DFT results

crystal	space group	case	theory	remark	result
strontium copper antimonide (SrCu3Sb2)	C2/m	-	DFT (r2SCAN)	-	magnetic moment 0.0 Bohr magnetons per atom
Mg2CdO3	P-3m1	-	r²SCAN+rVV10	-	elastic shear modulus 93 GPa; modulus of elasticity 233 GPa
PtSnTe	P213	(001) surface	r²SCAN+rVV10	-	O adsorption energy with the functional used in this calculation 1.34 eV
Ba2Bi2O5	P21/c	neutral Bi vacancy, Bi-rich	DFT (r2SCAN)	-	formation energy 4.6 eV
Pr2Al2Ge	Cmcm	-	DFT (r2SCAN)	4f moments left out; the magnetic order is undecided	maximum local magnetic moment 0.17 Bohr magnetons; saturation magnetization 0.05 T; magnitude of the spin polarization at the Fermi level 9 %; energy of the lowest non-ferromagnetic order relative to the ferromagnetic state 3 meV per magnetic atom
Cu2VO3(AsO4)	Cm	-	r²SCAN+U	-	cell volume per atom 12 Å³ per atom
SrRhBi2	Cmcm	-	r²SCAN+rVV10	-	calculated density 8.91 g/cm³; signed distance to the hull of all other phases (positive above) 47 meV/atom; cohesive energy (E_coh) 3.75 eV/atom; density of states at the Fermi level 0.39 per eV per atom
Hf3Ni4As4	Pm	(10-1) surface, no spin	DFT (r2SCAN)	-	specific surface energy 1.5 J/m^2
lithium magnesium palladium antimonide (LiMgPdSb)	F-43m	compare: mixture	LDA against the same mixture relaxed again	-	E(compound) − E(competing-phase mixture) in DFT-LDA 55 meV/atom
B1 holmium antimonide	-	-	DFT (r2SCAN)	4f moments left out	magnetic moment 0.0 Bohr magnetons per atom
β-zirconium molybdate	-	-	r²SCAN+rVV10	-	conduction-band density of states effective mass 2.16 m_e; hole DOS mass 6.07 m_e; smallest vertical gap to the next band up among states near the conduction band edge 0.11 eV; m*e along the lightest axis 1.27 m_e; electron effective mass in the heaviest direction 3.33 m_e; energy of the lowest opposite-spin conduction state above the conduction band minimum 0.00 eV
LiNbO3-type zinc metastannate	-	Se interstitial	r²SCAN, against HSE06's band edges	-	donor ionization energy ΔED from the conduction band edge 0.27 eV; depth of the defect's deepest level from the nearer band edge 0.76 eV
sodium silver antimonide (Na2AgSb)	Cmcm	-	DFT (r2SCAN)	-	theoretical energy band gap 0.9 eV
rubidium zinc fluoride (Rb2Zn3F8)	C2/m	-	r²SCAN+rVV10	-	K0 50 GPa
calcium ruthenium boride (CaRu2B2)	I4/mmm	H interstitial	DFT (r2SCAN)	-	binding energy of a single interstitial H atom 0.11 eV; relaxation volume of one H interstitial -1.2 Å3; difference in total cell magnetic moment (with minus without one interstitial H atom) 0.00 Bohr magnetons
barium zinc beryllium oxide (BaZnBe2O4)	P-62c	(10-13) face	DFT (r2SCAN)	-	specific surface energy 1.1 J/m^2
zirconium titanium nitride (ZrTi2N)	Cmmm	(100) face	DFT (r2SCAN)	-	r2SCAN E_ads(H2O, molecular) -0.90 eV
nickel manganese oxide (Ni2Mn3O8)	C2/m	-	r²SCAN+U	-	maximum local magnetic moment 2.59 Bohr magnetons; saturation magnetization 0.45 T; energy of the lowest non-ferromagnetic order relative to the ferromagnetic state -53 meV per magnetic atom
silver telluride (AgTe5)	Cmcm	-	DFT (r2SCAN)	-	lowest antisite pair formation energy 0.30 eV
Ho2AuZn16	R3m	-	DFT (r2SCAN)	-	K0 100 GPa
Tb2Ag2GaAl3	P2/m	no spin	DFT (r2SCAN)	-	calculated density 7.24 g/cm³; density of states at the Fermi level 0.381 per eV per atom
InTe2Se	P2_1/m	(001) face	r²SCAN+rVV10	-	E_vac − EF 4.8 eV
lithium barium strontium hydride (Li2BaSrH6)	P4/mmm	-	hybrid DFT (HSE06)	-	theoretical energy band gap 3.0 eV
intermetallic CaCu2In	P6_3/mmc	-	DFT (r2SCAN)	-	cell volume per atom 21 Å³ per atom